[WC] PtGe (P63/mmc), on the lattice of ZrGe (remark: doubtful): mean Fermi velocity ⟨vF⟩ = 6.075 10⁵ m/s
[DFT (r2SCAN)] HfSnK₂Se₄ (Imma): average volume per atom = 27.9 Å^3/atom
[DFT (r2SCAN)] Pb₃Mg₃Se₅Te (P3m1): average volume per atom = 32.9 Å^3/atom
[WC] InFeHf₂ (P4/mmm) (remark: doubtful): mean Fermi velocity ⟨vF⟩ = 2.256 10⁵ m/s
[HSEsol] YBaSi₄ (P6/mmm): theoretical energy gap = 0.00 eV
[DFT (r2SCAN)] Ta3Nb7 (C2/m), +1% biaxial strain in the (010) plane: average volume per atom = 18.1 Å^3/atom
[SevenNet-0 (machine-learned potential)] W₂NiLa₂Sr₂O₁₂ (R3̄m): average volume per atom = 13.1 Å^3/atom
[DFT (r2SCAN)] Sn5S4Se (I4/m): average volume per atom = 25.2 Å^3/atom